{"compound": "4H-SiC", "system": "complex of a substitutional Ti impurity at the Si site and Si on the C site, 4H polytype, charge -1, Cs but nearly C3v symmetry, atom: the defect's Si, with 3 Si and 1 Ti as neighbours", "method": "PBEsol at r2SCAN's lattice", "Einstein frequency along the stiffest axis (all other atoms fixed) [cm-1]": 454}
{"compound": "baddeleyite-type HfO2", "system": "substitutional F impurity at the O site, charge +1, at a 3-fold site of O, C1 symmetry, atom: the defect's F, with 3 Hf and 2 O as neighbours", "method": "RPBE at r2SCAN's lattice", "Einstein frequency along the stiffest axis (all other atoms fixed) [cm-1]": 471}